Computed values

1. the reaction NH* → H* + N* on Mo(110) precovered with 12.5 NH per nm², 1.12 nm² cell: harmonic transition-state theory on r2SCAN+rVV10//rev-vdW-DF2 (remark: the same calculation in rev-vdW-DF2 missed its lab check on clean surfaces' barriers; the layer rearranges into a higher form than its reference, and a lower one may exist) log10 of the rate constant of the forward reaction in s⁻¹ at 200 °C -0.3, log10 of the rate constant of the forward reaction in s⁻¹ at 300 °C 2.1, log10 of the rate constant of the forward reaction in s⁻¹ at 400 °C 3.8
2. the reaction CH3NCH* + O* → CH3NC* + OH* on Ru(0001): harmonic transition-state theory on r2SCAN+rVV10//rev-vdW-DF2 (remark: the same calculation in rev-vdW-DF2 missed its lab check on barriers) log10 k_fwd (s⁻¹ per site, unit coverages) at 200 °C -5.7, log10 k_fwd (s⁻¹ per site, unit coverages) at 300 °C -2.2, log10 k_fwd (s⁻¹ per site, unit coverages) at 400 °C 0.3, log₁₀(k_−1/s⁻¹), reverse step, per site with θ = 1 for each reacting adsorbate, T = 300 °C 3.3
3. the reaction NH2NH* → NHNH* + H* on Ir(111): harmonic transition-state theory on rev-vdW-DF2 (remark: this method missed its lab check on barriers) log10 of the rate constant of the forward reaction in s⁻¹ at 200 °C 4.2, log10 of the rate constant of the forward reaction in s⁻¹ at 300 °C 5.8, log10 of the rate constant of the forward reaction in s⁻¹ at 400 °C 7.0, log₁₀(k_−1/s⁻¹), reverse step, per site with θ = 1 for each reacting adsorbate, T = 300 °C 5.8
4. RhCl3* + H* → RhCl2* + HCl* on Rh(111): harmonic transition-state theory on r2SCAN+rVV10//rev-vdW-DF2 (remark: the same calculation in rev-vdW-DF2 missed its lab check on barriers; only an estimate, as no saddle converged; the slab's lower magnetic state isn't used) log10 k_fwd (s⁻¹ per site, unit coverages) at 200 °C -1.6, log10 k_fwd (s⁻¹ per site, unit coverages) at 300 °C 1.1, log10 k_fwd (s⁻¹ per site, unit coverages) at 400 °C 3.1, log₁₀(k_−1/s⁻¹), reverse step, per site with θ = 1 for each reacting adsorbate, T = 300 °C 11.5